First-principles data

Within DFT-r2SCAN, the (10-10) facet of La2Cu3Si (space group P6_3/mmc) (film thickness 4.8 Å) is found to have a mean NN distance of 2.635 Å, a height difference between the highest and lowest nuclei in the film of 3.491 Å and a minimum interatomic distance of 2.441 Å.
Within DFT-HSE06, the (111) surface of Tl2PtCl6 (space group Fm-3m) (11.2 Å film) is found to have a mean NN distance of 2.550 Å, a height difference between the highest and lowest nuclei in the film of 8.466 Å and a minimum interatomic distance of 2.315 Å.
The (010) surface of In2AlP3 (space group Cm) (12.2 Å film) was studied in DFT-HSE06, where its mean NN distance equals 2.421 Å, its height difference between the highest and lowest nuclei in the film equals 10.78 Å and its minimum interatomic distance equals 2.334 Å.
The (11-20) facet of ordered Ti2Ga0.5Al0.5N (space group P-6m2) (film thickness 4.5 Å) was studied in DFT-r2SCAN, where its mean NN distance equals 2.162 Å, its height difference between the highest and lowest nuclei in the film equals 2.879 Å and its minimum interatomic distance equals 1.929 Å.
The (001) facet of LaRhBN (space group P4/nmm) (film thickness 14.9 Å) was studied in DFT-r2SCAN, where its mean NN distance equals 1.936 Å, its height difference between the highest and lowest nuclei in the film equals 12.55 Å and its minimum interatomic distance equals 1.440 Å.
The (110) facet of TiCo3Al2 (space group P4/mmm) (film thickness 8.2 Å) was studied in DFT-PBEsol, where its mean NN distance equals 2.421 Å, its height difference between the highest and lowest nuclei in the film equals 6.393 Å and its minimum interatomic distance equals 2.354 Å.
Within DFT-PBEsol, the (11-20) facet of nickel(III) fluoride (space group R-3) (film thickness 9.6 Å) is found to have a mean NN distance of 1.811 Å, a height difference between the highest and lowest nuclei in the film of 9.315 Å and a minimum interatomic distance of 1.718 Å.
The (001) surface of SrIrSi (space group P213) (12.9 Å film) was studied in DFT-r2SCAN, where its mean NN distance equals 2.540 Å, its height difference between the highest and lowest nuclei in the film equals 11.90 Å and its minimum interatomic distance equals 2.226 Å.
The (100) facet of ordered PbSe0.5Te0.5 (space group Pmn2_1) (film thickness 4.5 Å) was studied in DFT-HSE06, where its mean NN distance equals 2.932 Å, its height difference between the highest and lowest nuclei in the film equals 2.379 Å and its minimum interatomic distance equals 2.851 Å.
Within DFT-r2SCAN, the (10-10) facet of Hf3Zr3AuSb2 (space group P-62m) (film thickness 13.3 Å) is found to have a mean NN distance of 2.856 Å, a height difference between the highest and lowest nuclei in the film of 11.57 Å and a minimum interatomic distance of 2.679 Å.
Within DFT-r2SCAN, the (100) facet of SrNbO3 (space group Pnma) (film thickness 8.5 Å) is found to have a mean NN distance of 2.077 Å, a height difference between the highest and lowest nuclei in the film of 7.640 Å and a minimum interatomic distance of 1.845 Å.
Within DFT-r2SCAN, the (010) facet of TiSiGe (space group Fdd2) (film thickness 10.8 Å) is found to have a mean NN distance of 2.575 Å, a height difference between the highest and lowest nuclei in the film of 8.901 Å and a minimum interatomic distance of 2.545 Å.
The (100) facet of CaIrPtSi2 (space group P4/nmm) (film thickness 4.1 Å) was studied in DFT-r2SCAN, where its mean NN distance equals 2.493 Å, its height difference between the highest and lowest nuclei in the film equals 2.099 Å and its minimum interatomic distance equals 2.314 Å.
Within DFT-HSE06, the (11-20) facet of ordered Hg0.25Zn0.75S0.75Te0.25 (space group P3m1) (film thickness 10.0 Å) is found to have a mean NN distance of 2.371 Å, a height difference between the highest and lowest nuclei in the film of 9.071 Å and a minimum interatomic distance of 2.241 Å.
Within DFT-r2SCAN, the (100) surface of Ag2CuSnSe4 (space group I-4) (14.7 Å film) is found to have a mean NN distance of 2.465 Å, a height difference between the highest and lowest nuclei in the film of 15.24 Å and a minimum interatomic distance of 2.379 Å.
Within DFT-r2SCAN, the (100) facet of V5Al3 (space group I-4m2) (film thickness 9.2 Å) is found to have a mean NN distance of 2.578 Å, a height difference between the highest and lowest nuclei in the film of 7.640 Å and a minimum interatomic distance of 2.473 Å.